{"formula": "BaSrTi2O6", "sg": "P4/mmm", "xc": "r²SCAN", "m_h* (ab plane) [mₑ]": 1.9, "effective mass of holes in the c direction [mₑ]": 2.0}
{"formula": "Hg3MoTe2F6", "sg": "C2/m", "xc": "r²SCAN+U+rVV10", "hole eff. mass (6° from bc-plane normal) [mₑ]": 3.2, "hole eff. mass (b direction) [mₑ]": 4.4, "effective mass of holes at 6° to the c-axis [mₑ]": 7.7}
{"formula": "Li4GeV2SiO10", "sg": "P-4m2", "xc": "r²SCAN+U", "effective mass of holes in the c direction [mₑ]": 37}
{"formula": "Cs2LiGaP2", "sg": "Ibam", "xc": "r²SCAN+rVV10", "effective mass of holes in the a direction [mₑ]": 0.61, "effective mass of holes in the c direction [mₑ]": 1.4, "hole eff. mass (b direction) [mₑ]": 20}
{"formula": "C5H11ClN4O", "sg": "P21", "xc": "r²SCAN+rVV10", "hole eff. mass (b direction) [mₑ]": 12, "hole effective mass along a direction 3° from [101] [mₑ]": 13, "hole effective mass along a direction 17° from [10−1] [mₑ]": 14}
{"formula": "MgGeP2", "sg": "I-42d", "xc": "r²SCAN", "m_h* (ab plane) [mₑ]": 0.61, "effective mass of holes in the c direction [mₑ]": 0.35}
{"formula": "Pb2TiO4", "sg": "Pnma", "xc": "r²SCAN", "hole eff. mass (b direction) [mₑ]": 1.4, "effective mass of holes in the c direction [mₑ]": 1.6, "effective mass of holes in the a direction [mₑ]": 2.8}
{"formula": "C2HO2Br3", "sg": "C2/c", "xc": "r²SCAN+rVV10", "hole eff. mass (b direction) [mₑ]": 3.6, "hole effective mass at 2 degrees from the crystallographic a direction [mₑ]": 13}
{"formula": "Na2AgCuF8", "sg": "P-1", "xc": "r²SCAN", "effective mass of holes at 2° to the c-axis [mₑ]": 1.3, "hole effective mass along a direction 7° from [1−10] [mₑ]": 21, "hole effective mass along a direction 12° from [110] [mₑ]": 39}
{"formula": "C3H8NO6PZn", "sg": "P21/c", "xc": "r²SCAN+rVV10", "hole eff. mass (b direction) [mₑ]": 11}
{"formula": "RbK2ScV2O8", "sg": "P-3m1", "xc": "r²SCAN", "m_h* (ab plane) [mₑ]": 3.0, "effective mass of holes in the c direction [mₑ]": 3.1}
{"formula": "Na2Ba4Tc2O11", "sg": "Amm2", "xc": "r²SCAN", "effective mass of holes in the c direction [mₑ]": 2.9, "hole eff. mass (b direction) [mₑ]": 4.0, "effective mass of holes in the a direction [mₑ]": 29}
{"formula": "ZnAt2", "sg": "P42/nmc", "xc": "r²SCAN+rVV10", "m_h* (ab plane) [mₑ]": 0.78, "effective mass of holes in the c direction [mₑ]": 2.6}
{"formula": "C22H28Cd2Cl2N4O6", "sg": "P-1", "xc": "r²SCAN+rVV10", "hole effective mass at 11° from the b axis [mₑ]": 14}
{"formula": "NaAcS2", "sg": "I41/amd", "xc": "r²SCAN+rVV10", "m_h* (ab plane) [mₑ]": 1.1, "effective mass of holes in the c direction [mₑ]": 5.9}
{"formula": "In3PS3", "sg": "Pmn21", "xc": "r²SCAN+rVV10", "effective mass of holes in the a direction [mₑ]": 0.53, "effective mass of holes in the c direction [mₑ]": 3.7}
{"formula": "Ba3P2", "sg": "I-42d", "xc": "r²SCAN+rVV10", "m_h* (ab plane) [mₑ]": 0.80, "effective mass of holes in the c direction [mₑ]": 2.0}
{"formula": "Li2UI6", "sg": "P-31c", "xc": "r²SCAN+rVV10", "m_h* (ab plane) [mₑ]": 12}
{"formula": "CsPdHBr6", "sg": "P-1", "xc": "r²SCAN+rVV10", "hole effective mass along a direction 25° from [110] [mₑ]": 0.99, "effective mass of holes at 2° to the c-axis [mₑ]": 2.2, "hole effective mass along a direction 5° from [1−10] [mₑ]": 31}
{"formula": "BiMn2PaO8", "sg": "I-4m2", "xc": "r²SCAN+U", "m_h* (ab plane) [mₑ]": 1.9, "effective mass of holes in the c direction [mₑ]": 1.6}
{"formula": "Bi10O12(SeO4)3", "sg": "C2", "xc": "r²SCAN", "hole eff. mass (7° from bc-plane normal) [mₑ]": 2.5, "effective mass of holes at 7° to the c-axis [mₑ]": 14, "hole eff. mass (b direction) [mₑ]": 21}
{"formula": "TlGeSbO4", "sg": "P21/m", "xc": "r²SCAN+rVV10", "hole eff. mass (b direction) [mₑ]": 0.82, "effective mass of holes at 5° to the c-axis [mₑ]": 1.9, "hole eff. mass (5° from bc-plane normal) [mₑ]": 26}
{"formula": "Ca3MgO4", "sg": "Pmmm", "xc": "r²SCAN", "effective mass of holes in the c direction [mₑ]": 1.3, "effective mass of holes in the a direction [mₑ]": 1.3, "hole eff. mass (b direction) [mₑ]": 2.2}
{"formula": "HfZr3O8", "sg": "P1", "xc": "r²SCAN", "hole effective mass at 4° from the normal to the ab plane [mₑ]": 1.2, "hole effective mass at 4° from the b axis [mₑ]": 2.7, "hole eff. mass (2° from bc-plane normal) [mₑ]": 7.6}